Nb2AlC MAX phase; r2SCAN+SOC; DOS within ~0.4 eV of EF: 0.350 states/eV per atom